Calculated properties

GaAs (F-43m), Zn on Ga's site at the As core of the 30° Shockley partial, Burgers vector 1/6⟨112⟩, line along ⟨110⟩, glide plane (111), core structure: glide set, with its core atoms paired along the line, one defect per 16.0 Å of line by dielectric-dependent r2SCAN hybrid on r2SCAN geometries (remark: the same calculation in r2SCAN missed its lab check in Si; includes the potential of a charged line, which depends on the cell) => binding energy to the dislocation in charge state -1 (positive = attractive) 0.37 eV
SiC (P6$_3$mc), Si vacancy at the Si core of the Frank partial of vacancy type, 4H polytype, b = 1/4[0001], u = ⟨11-20⟩, stacking-fault plane (0001), lowest-energy core model found, linear defect density 1 per 12.3 Å by r²SCAN (remark: this method missed its lab check in Si; a neighbour fills the vacancy at the core or in the bulk) => dislocation binding energy for a Fermi level 0.57 eV above the valence band maximum, positive if attractive 3.50 eV, dislocation binding energy for a Fermi level 1.74 eV above the valence band maximum, positive if attractive 3.62 eV
Mo (Im-3m), Mo-site Mg at an edge dislocation with b ∥ ⟨100⟩, Burgers vector b = ⟨100⟩, ξ = ⟨011⟩, glide on (011), linear defect density of 1 per 8.9 Å by r2SCAN on PBEsol geometries (remark: this method missed its lab check in other metals) => defect–dislocation interaction energy, with attraction counted as positive 0.92 eV
Rh (Fm-3m), Ru solute substituting for Rh at the 60° dislocation with Burgers vector 1/2⟨110⟩, 1/2⟨110⟩(111) slip system, dislocation line along ⟨110⟩, one defect every 8.0 Å along the dislocation by RPBE on PBEsol geometries (remark: the same calculation in r2SCAN missed its lab check in other metals; only the best place tried, as it's hardly bound or is repelled) => defect–dislocation interaction energy, with attraction counted as positive 0.02 eV
Si (Fd-3m), Si-site Ti impurity at the 90-degree Shockley partial dislocation, Burgers vector 1/6⟨112⟩, line along ⟨110⟩, glide plane (111), core structure: glide set, with the double-period reconstruction, one defect per 15.4 Å of line by r²SCAN (remark: this method missed its lab check) => binding energy to the dislocation in charge state 0 (positive = attractive) 1.02 eV, binding energy to the dislocation in charge state -1 (positive = attractive) 1.23 eV
Ir (Fm-3m), interstitial S at the 1/2⟨110⟩ 60° dislocation, Burgers vector 1/2⟨110⟩, line along ⟨110⟩, glide plane (111), one defect per 8.1 Å of line by RPBE on PBEsol geometries (remark: the same calculation in r2SCAN missed its lab check in other metals) => defect–dislocation interaction energy, with attraction counted as positive 3.40 eV
W (Im-3m), V_W at a screw dislocation with Burgers vector 1/2⟨111⟩, b = 1/2⟨111⟩, line direction ⟨111⟩, defect spacing of 8.2 Å along the line by GGA-PBEsol (remark: the same calculation in r2SCAN missed its lab check) => defect–dislocation interaction energy, with attraction counted as positive 0.94 eV
GaN (P63mc), H on N's site at the threading edge (a-type) dislocation, Burgers vector 1/3⟨11-20⟩, line along [0001], glide plane (1-100), core structure: 5/7 ring, one defect per 10.4 Å of line by r²SCAN (remark: this method missed its lab check in Si) => dislocation binding energy for a Fermi level 1.14 eV above the valence band maximum, positive if attractive 4.43 eV, dislocation binding energy for a Fermi level 1.99 eV above the valence band maximum, positive if attractive 5.52 eV
Ge (Fd-3m), Ge-site Si impurity at the 90-degree Shockley partial dislocation, Burgers vector 1/6⟨112⟩, line along ⟨110⟩, glide plane (111), core structure: glide set, with the double-period reconstruction, one defect per 16.1 Å of line by dielectric-dependent r2SCAN hybrid on r2SCAN geometries (remark: the same calculation in r2SCAN missed its lab check in Si; an electronic state is unsure) => binding energy to the dislocation in charge state 0 (positive = attractive) 0.08 eV
AlN (P63mc), In on Al's site at the threading edge (a-type) dislocation, Burgers vector 1/3⟨11-20⟩, line along [0001], glide plane (1-100), core structure: 4 ring, one defect per 10.0 Å of line by r²SCAN (remark: this method missed its lab check in Si; the clean core has a lower form, which was corrected for) => binding energy to the dislocation in charge state 0 (positive = attractive) 1.89 eV
Ru (P6$_3$/mmc), Si_Ru at a basal <a>-type edge dislocation, b = 1/3⟨11-20⟩, line direction ⟨1-100⟩, slip plane (0001), one defect per 9.3 Å of dislocation line by r2SCAN on PBEsol geometries (remark: this method missed its lab check in other metals) => defect–dislocation interaction energy, with attraction counted as positive 1.30 eV
Ta (Im-3m), O interstitial at the 1/2⟨111⟩ screw dislocation, b = 1/2⟨111⟩, line direction ⟨111⟩, defect spacing of 8.5 Å along the line by RPBE on PBEsol geometries (remark: the same calculation in r2SCAN missed its lab check; may be wrong, to judge by measurements) => defect–dislocation interaction energy, with attraction counted as positive 0.28 eV
Cu (Fm-3m), substitutional Zr on the Cu site at the 1/2⟨110⟩ edge dislocation, 1/2⟨110⟩(111) slip system, dislocation line along ⟨112⟩, one defect every 8.7 Å along the dislocation by RPBE on PBEsol geometries (remark: the same calculation in r2SCAN missed its lab check) => defect–dislocation interaction energy, with attraction counted as positive 0.46 eV
Co (P6$_3$/mmc), Ti_Co at a basal <a>-type edge dislocation, b = 1/3⟨11-20⟩, line direction ⟨1-100⟩, slip plane (0001), one defect per 8.7 Å of dislocation line by RPBE (remark: the same calculation in r2SCAN missed its lab check in other metals) => defect–dislocation interaction energy, with attraction counted as positive 0.36 eV